First-principles data

1T-silicon ditelluride, +1% [11-20] uniaxial strain by HSE06+D3(BJ) → volume 25.4 Å³/atom
AlB5N6 [R3, rhombohedral] by DFT-PBEsol → B0 335 GPa
AlGa3SbAs3 [Pm] by DFT (r2SCAN) → crystallographic density Dx 4.991 g/cm³, average nearest-neighbor distance 2.477 Å, cell length a 6.724 Å, b-axis length 4.083 Å, length of lattice vector c 7.062 Å, lattice parameter β (conventional cell) 90.01 deg
K6O2Se [P-31m, trigonal] by DFT-PBEsol → G_Hill 7.19 GPa, aggregate Young's modulus Y (VRH) 18.84 GPa, elastic stiffness coefficient c11 27.41 GPa, elastic stiffness coefficient c12 13.51 GPa, elastic stiffness coefficient c13 11.88 GPa
MgSn5 [P-62m, hexagonal], +2.25% [0001] uniaxial strain by hybrid DFT (HSE06) → uniaxial stress (tension positive) 1.292 GPa
As2BaMgSr [Cmc2_1, orthorhombic] by TASK → effective mass of electrons 0.38 m_e
nickel monosilicide (NiSi) [Pmmn, orthorhombic], in the NiAl lattice by DFT (r2SCAN) → average nearest-neighbor distance 2.398 Å, avg. NN distance at the Si site (12 neighbors) 2.589 Å
HfIn3MgZr [I4/mmm, tetragonal] by hybrid DFT (HSE06) → enthalpy of formation -0.23 eV per atom
GaNi2Pd [P4/mmm, tetragonal] by mBEEF → enthalpy of formation -0.38 eV per atom
CdInPTe [R3m, rhombohedral] by hybrid DFT (HSE06) → computed bandgap 0.56 eV
gallium nitride (GaN) [P6_3/mmc, hexagonal] by r²SCAN+D3(BJ) (remark: doubtful: it includes the strain energy of another functional's geometry) → enthalpy of formation -0.13 eV per atom [measured: GaN (P63mc): formation enthalpy = -37.7 kcal/mol (standard heat of formation extracted from N2 equilibrium pressure curve, equilibrium N2 pressure)]
Al4Ga2GeLa4Sn [Imm2, orthorhombic] by hybrid DFT (HSE06) (remark: doubtful: the cell and its end members may not have kept one structure) → mixing energy relative to La2GaAl2Ge and La2GaAl2Sn in the P-6m2 structure -0.757 meV per atom